Formula, Space group, Case, Method, Remark, Bulk modulus [GPa]
GdCuAl4Ge2 (gadolinium copper aluminum germanide), R-3m, -, SevenNet-l3i5 (machine-learned potential), -, 84
intermetallic CaIn2Bi2, P63/mmc, -, GGA-PBEsol, -, 36
intermetallic NbPd2, Immm, -, GGA-PBEsol, -, 222
Fe3Co3Ni, I4mm, -, SevenNet-l3i5 (machine-learned potential), doubtful: it relaxed to a cell whose proportions differ from the given one's by over 8%, 321
SnCs2Br4I2, I4/mmm, cell parameters taken from Cs2SnCl4I2, GGA-PBEsol, -, 20
CaPd3Ge, Imma, -, PET-OMat-S (machine-learned potential), -, 70
Lu2ZnGe2 (lutetium zinc germanide), Immm, cell parameters taken from Lu2ZnSi2, MACE-MPA-0 (machine-learned potential), -, 117
Ca2Rh, Pnma, -, PET-OMat-S (machine-learned potential), -, 42
Sc6CSb, R-3, -, MACE-MPA-0 (machine-learned potential), doubtful, 67
intermetallic SrAu2Zn2, P4/nmm, cell parameters taken from SrAu2Al2, MACE-MPA-0 (machine-learned potential), -, 60
Ca2ZnSi (calcium zinc silicide), Fm-3m, -, PET-OMat-S (machine-learned potential), -, 39
intermetallic Ca3Ag2Al, P4/mmm, -, r²SCAN, -, 40